Computed values

Q: What does HSE give for La on Hf's site in HfZrO4 in Pc (an ordered alloy) (remark: the host may rearrange around La_Hf(+1); the host may rearrange around La_Hf(+2))?
A: The transition level above valence band (+2/+1) is 0.40 eV and the transition level below conduction band (+2/+1) is 5.19 eV.

Q: What does DD-RSH-CAM give for a magnesium substitutional on scandium in orthorhombic Sc<sub>2</sub>S<sub>3</sub> in No. 70 (site 16g at 0.12 0.12 0.38) (remark: further charges may be stable)?
A: The transition level above valence band (+1/-1) is 0.15 eV and the transition level below conduction band (+1/-1) is 2.22 eV.

Q: What does HSE give for Zn vacancy in ZnS in P3m1 (site 1b at 1/3 2/3 0.13)?
A: The transition level above valence band (+2/-1) is 0.55 eV, the transition level below conduction band (+2/-1) is 2.83 eV, the transition level above valence band (-1/-2) is 1.06 eV and the transition level below conduction band (-1/-2) is 2.32 eV.

Q: What does DD-RSH-CAM give for S vacancy in MgAl2S4 in Pnma (site 8d at 0.16 0.5 0.24)?
A: The transition level above valence band (+2/0) is 2.81 eV, the transition level below conduction band (+2/0) is 1.92 eV, the transition level above valence band (0/-1) is 4.30 eV, the transition level below conduction band (0/-1) is 0.43 eV, the transition level above valence band (-1/-2) is 4.64 eV and the transition level below conduction band (-1/-2) is 0.09 eV.

Q: What does HSE give for Zn on In's site in bixbyite In2O3 in Ia-3?
A: The transition level above valence band (0/-1) is 0.81 eV and the transition level below conduction band (0/-1) is 1.79 eV.

Q: What does HSE give for a carbon substitutional on oxygen in monazite-type BiPO<sub>4</sub> in No. 14 (site 4e at 0.35 0.6 0.04) (remark: further charges may be stable)?
A: The transition level above valence band (+4/0) is 2.71 eV, the transition level below conduction band (+4/0) is 2.62 eV, the transition level above valence band (0/-2) is 2.84 eV and the transition level below conduction band (0/-2) is 2.49 eV.

Q: What does HSE give for Si on N's site in Sr3Co(CN)3 in P63/m (remark: further charges may be stable)?
A: The transition level above valence band (0/-1) is 0.71 eV and the transition level below conduction band (0/-1) is 0.97 eV.

Q: What does HSE give for a lithium substitutional on strontium in tetragonal Ba<sub>4</sub>SrO<sub>5</sub> in No. 87?
A: The transition level above valence band (+1/-1) is 0.62 eV and the transition level below conduction band (+1/-1) is 2.87 eV.

Task: estimate the HSE result for a sodium-on-tantalum antisite defect in orthorhombic NaTa<sub>3</sub>O<sub>8</sub> in No. 72 (site 8j at 0.24 0.26 0).
Answer: transition level above valence band (+1/-1) 1.70 eV and transition level below conduction band (+1/-1) 2.53 eV

Q: What does HSE give for N on Se's site in BiSb3Se6 in P21/m (site 2e at 0.61 0.25 0.44)?
A: The transition level above valence band (0/-1) is 0.00 eV and the transition level below conduction band (0/-1) is 0.83 eV.

Task: estimate the r2SCAN with HSE06 band edges result for an aluminum vacancy in tetragonal Ag<sub>2</sub>AlBS<sub>4</sub> in No. 82.
Answer: transition level above valence band (-2/-3) 1.80 eV and transition level below conduction band (-2/-3) 1.43 eV

Task: estimate the r2SCAN with HSE06 band edges result for Si on Ga's site in CuAu-ordered GaAlN2 in P-4m2.
Answer: transition level above valence band (+1/0) 4.12 eV and transition level below conduction band (+1/0) 0.05 eV

Q: What does HSE give for a praseodymium substitutional on tin in chalcopyrite BeSnP<sub>2</sub> (remark: 4f levels left out)?
A: The transition level above valence band (0/-1) is 0.16 eV and the transition level below conduction band (0/-1) is 1.48 eV.

Q: What does r2SCAN with HSE06 band edges give for Ga on Be's site in La3BeAlS7 in P63?
A: The transition level above valence band (+1/0) is 2.96 eV and the transition level below conduction band (+1/0) is 0.05 eV.

Q: What does r2SCAN with HSE06 band edges give for As vacancy in chalcopyrite GaAlAs2 in I-42d (remark: further charges may be stable)?
A: The transition level above valence band (+3/+1) is 0.13 eV, the transition level below conduction band (+3/+1) is 1.95 eV, the transition level above valence band (+1/-1) is 0.97 eV, the transition level below conduction band (+1/-1) is 1.11 eV, the transition level above valence band (-1/-3) is 1.74 eV and the transition level below conduction band (-1/-3) is 0.34 eV.

Task: estimate the HSE result for the tungsten-vacancy pair (W<sub>In</sub>–V<sub>Ga</sub>) in monoclinic InGaZnO<sub>4</sub> in No. 10 (an ordered alloy) (remark: W_In–v_Ga(0) can rearrange into a lower defect; W_In–v_Ga can rearrange into a lower defect).
Answer: transition level above valence band (+1/0) 0.92 eV, transition level below conduction band (+1/0) 2.07 eV, transition level above valence band (0/-1) 2.90 eV and transition level below conduction band (0/-1) 0.08 eV

Task: estimate the r2SCAN with HSE06 band edges result for La on Hg's site in AgCuHgSiS4 in I-4.
Answer: transition level above valence band (+1/0) 1.45 eV and transition level below conduction band (+1/0) 0.01 eV

Q: What does DD-RSH-CAM give for Se vacancy in Mg2Ga2SeS4 in P-3m1 (remark: further charges may be stable)?
A: The transition level above valence band (+2/+1) is 1.73 eV, the transition level below conduction band (+2/+1) is 0.14 eV, the transition level above valence band (+1/0) is 1.83 eV and the transition level below conduction band (+1/0) is 0.03 eV.

Task: estimate the r2SCAN with HSE06 band edges result for an oxygen vacancy in rhombohedral MgCdO<sub>2</sub> in No. 160 (site 3a at 0 0 0.89) (remark: further charges may be stable).
Answer: transition level above valence band (+2/+1) 0.75 eV, transition level below conduction band (+2/+1) 1.43 eV, transition level above valence band (+1/0) 1.04 eV and transition level below conduction band (+1/0) 1.14 eV

Q: What does DD-RSH-CAM give for a carbon vacancy in antifluorite Mg<sub>2</sub>C (remark: further charges may be stable)?
A: The transition level above valence band (+2/+1) is 1.48 eV, the transition level below conduction band (+2/+1) is 0.07 eV, the transition level above valence band (+1/0) is 1.53 eV and the transition level below conduction band (+1/0) is 0.02 eV.

Q: What does HSE give for a vanadium substitutional on tungsten in orthorhombic Sr<sub>3</sub>WN<sub>4</sub> in No. 31?
A: The transition level above valence band (+1/0) is 0.22 eV, the transition level below conduction band (+1/0) is 2.91 eV, the transition level above valence band (0/-1) is 1.12 eV and the transition level below conduction band (0/-1) is 2.01 eV.

Task: estimate the HSE result for an oxygen vacancy in monoclinic Ag<sub>2</sub>Ti<sub>4</sub>O<sub>9</sub> in No. 12 (site 4i at 0.48 0 0.14).
Answer: transition level above valence band (+2/0) 1.72 eV, transition level below conduction band (+2/0) 1.46 eV, transition level above valence band (0/-1) 2.53 eV and transition level below conduction band (0/-1) 0.64 eV

Q: What does r2SCAN+rVV10 with HSE06 band edges give for an aluminum substitutional on magnesium in rhombohedral MgCd<sub>4</sub>Te<sub>5</sub> in No. 160?
A: The transition level above valence band (+1/0) is 1.76 eV and the transition level below conduction band (+1/0) is 0.02 eV.

Task: estimate the HSE result for interstitial H in wurtsalt ZnZrN2 in P3m1.
Answer: transition level above valence band (+1/-1) 2.37 eV and transition level below conduction band (+1/-1) 0.84 eV

Q: What does r2SCAN with HSE06 band edges give for a fluorine substitutional on oxygen in orthorhombic Ca<sub>5</sub>Ga<sub>6</sub>O<sub>14</sub> in No. 36 (site 8b at 0.16 0.15 0.91)?
A: The transition level above valence band (+1/0) is 4.14 eV and the transition level below conduction band (+1/0) is 0.77 eV.

Q: What does DD-RSH-CAM give for O on P's site in YP5 in P21/m (site 4f at 0.29 0.53 0.4)?
A: The transition level above valence band (+1/0) is 0.60 eV and the transition level below conduction band (+1/0) is 0.04 eV.

Task: estimate the HSE result for a gold interstitial in orthorhombic Au<sub>2</sub>(SeO<sub>3</sub>)<sub>2</sub>(SeO<sub>4</sub>) in No. 36 (remark: further charges may be stable).
Answer: transition level above valence band (+2/+1) 0.46 eV and transition level below conduction band (+2/+1) 2.20 eV

Task: estimate the HSE result for an interstitial hydrogen atom in cuprite Cu<sub>2</sub>O.
Answer: transition level above valence band (+1/0) 0.40 eV, transition level below conduction band (+1/0) 1.63 eV, transition level above valence band (0/-1) 1.62 eV and transition level below conduction band (0/-1) 0.41 eV

Task: estimate the r2SCAN with HSE06 band edges result for a silicon substitutional on boron in tetragonal Ca<sub>3</sub>BN<sub>3</sub> in No. 123.
Answer: transition level above valence band (-1/-2) 1.33 eV and transition level below conduction band (-1/-2) 0.00 eV

Q: What does r2SCAN with HSE06 band edges give for C on N's site in Ga3AlN4 in P-43m (remark: further charges may be stable)?
A: The transition level above valence band (0/-1) is 1.27 eV and the transition level below conduction band (0/-1) is 2.36 eV.

Task: estimate the r2SCAN with HSE06 band edges result for a tin substitutional on gallium in orthorhombic Ba<sub>2</sub>Ga<sub>6</sub>O<sub>11</sub> in No. 58 (site 2c at 0 0.5 0).
Answer: transition level above valence band (+1/0) 4.51 eV and transition level below conduction band (+1/0) 0.03 eV

Q: What does DD-RSH-CAM give for a tin substitutional on bismuth in monoclinic Ba<sub>2</sub>Bi<sub>2</sub>O<sub>5</sub> in No. 14?
A: The transition level above valence band (+1/-1) is 2.42 eV and the transition level below conduction band (+1/-1) is 1.40 eV.